DFT results

monoclinic Ga₄Al₃As₇ (Cm) (Cm ordering, 43% unlike pairs) was studied in r2SCAN+rVV10 (remark: doubtful: it includes the strain energy of another functional's geometry), where its energy relative to the Cm order with 48% unlike pairs equals -0.252 meV/atom.